The (100) surface of La<sub>2</sub>Cu<sub>2</sub>Ga (Immm, orthorhombic) (6.4 Å slab) was studied in MACE-MPA-0 (machine-learned potential), where its surface energy equals 0.91 J/m². The (010) surface of SrMgH<sub>4</sub> (Cmc2<sub>1</sub>, orthorhombic) (19.9 Å slab) was studied in PBEsol, where its surface energy equals 0.38 J/m².